Computed values

According to PET-MAD-S 1.6 (machine-learned potential), Ca1 Sn1 Sr2 Te4 in P2/m, #10 has a formation energy per atom of -1.55 eV atom⁻¹.
According to r2SCAN+rVV10, RbBiSTe in R3m has a formation energy per atom of -0.84 eV atom⁻¹.
At the N12 level, Pb5 Si3 in Amm2, #38 shows a formation energy per atom of 0.48 eV atom⁻¹.
At the PBEsol level, Al1 In1 N4 Sc2 in R3m, #160 shows a formation energy per atom of -1.25 eV atom⁻¹.
According to HSE06, Au1 Ba1 Sn1 in P6̄m2, #187 has a formation energy per atom of -0.72 eV atom⁻¹.
According to TM, NiB in Pnma has a formation energy per atom of -0.31 eV atom⁻¹. When NiB (orthorhombic, Cmcm) is measured, the formation enthalpy is -46.4 kJ/mol (298 K).
At the r2SCAN level, As4 Ga5 P1 in I4̄m2, #119 shows a formation energy per atom of -0.47 eV atom⁻¹.
According to HSE06, Mg2VO3 in C2/m has a formation energy per atom of -2.70 eV atom⁻¹.
At the HSE06 level, Cu1 La1 O3 in R3̄c, #167 shows a formation energy per atom of -1.90 eV atom⁻¹.
At the PET-OMAD-S (machine-learned potential) level, Al2STe2 in Imm2 shows a formation energy per atom of -0.57 eV atom⁻¹.
According to SevenNet-0 (machine-learned potential), Hf3 Ni2 Ta1 in Fmm2, #42 has a formation energy per atom of -0.32 eV atom⁻¹.
At the RPA@r2SCAN level, Zr2C in P-3m1 shows a formation energy per atom of -0.68 eV atom⁻¹.
According to PBEsol, BaAuZn2Si in I4mm has a formation energy per atom of -0.43 eV atom⁻¹.
According to SevenNet-0 (machine-learned potential), Hg4 S1 Se3 in Pmmm, #47 has a formation energy per atom of -0.03 eV atom⁻¹.
According to TM, Cd6MgSe3Te4 in R3m (remark: doubtful: it includes the strain energy of another functional's geometry) has a formation energy per atom of -0.48 eV atom⁻¹.
According to r2SCAN+D3(BJ), BaZnOSe in P63mc has a formation energy per atom of -1.99 eV atom⁻¹.
At the HSE06 level, As2 Ba1 Co1 Ni1 in I4̄m2, #119 (remark: doubtful: it relaxed to a cell whose proportions differ from the given one's by over 8%) shows a formation energy per atom of -0.70 eV atom⁻¹.
According to SevenNet-l3i5+D3(BJ) (machine-learned potential), Bi2 Cd1 Sr2 in Cmc2₁, #36 (remark: doubtful: it relaxed to a cell whose proportions differ from the given one's by over 8%) has a formation energy per atom of -0.72 eV atom⁻¹.
According to vdW-DF2, Cd1 Pb1 Te2 in R3m, #160 has a formation energy per atom of -0.39 eV atom⁻¹.
According to r2SCAN, Hf1 Nb1 Pd1 Ti1 in P4mm, #99 has a formation energy per atom of -0.34 eV atom⁻¹.
According to SevenNet-0 (machine-learned potential), Dy1 P2 Ru2 in I4/mmm, #139 has a formation energy per atom of -1.06 eV atom⁻¹.
At the AM05 level, Ga1 Sr5 in P4/mmm, #123 shows a formation energy per atom of -0.10 eV atom⁻¹.
At the MACE-MPA-0+D3(BJ) (machine-learned potential) level, La1 O9 Sr3 Y3 in R3, #146 shows a formation energy per atom of -3.40 eV atom⁻¹.
At the LAK level, Ge3 O8 Si1 in R3̄, #148 (remark: doubtful: it includes the strain energy of another functional's geometry) shows a formation energy per atom of -1.85 eV atom⁻¹.
According to PBEsol, AgSn2As3 in Cc has a formation energy per atom of 0.01 eV atom⁻¹.
According to PET-OMAD-S (machine-learned potential), Al2 Ca1 Se4 in I4̄2m, #121 has a formation energy per atom of -1.07 eV atom⁻¹.
According to HSE06+D3(BJ), Bi2 Li2 O2 S1 Se1 in P4mm, #99 (remark: doubtful: it includes the strain energy of another functional's geometry) has a formation energy per atom of -1.24 eV atom⁻¹.
At the r2SCAN level, Mg8 Ni1 Rh3 in C2/m, #12 shows a formation energy per atom of -0.34 eV atom⁻¹.
At the LDA level, Ru1 Ta5 in Cmmm, #65 (remark: doubtful: it includes the strain energy of another functional's geometry) shows a formation energy per atom of -0.15 eV atom⁻¹.
According to r2SCAN+SOC, Ti3N in R-3c has a formation energy per atom of -1.08 eV atom⁻¹.
At the MACE-MPA-0 (machine-learned potential) level, Ti2GaN in R3m shows a formation energy per atom of -1.22 eV atom⁻¹.
According to LDA, Cu1 Rh1 Si2 Ti1 in I4̄m2, #119 (remark: doubtful: it includes the strain energy of another functional's geometry) has a formation energy per atom of -0.60 eV atom⁻¹.